Calculated properties

rhombohedral BiAlO3 (R3c, No. 161), -0.5% biaxial strain in the (11-20) plane
functional: r2SCAN
calculated direct band gap: 3.413 eV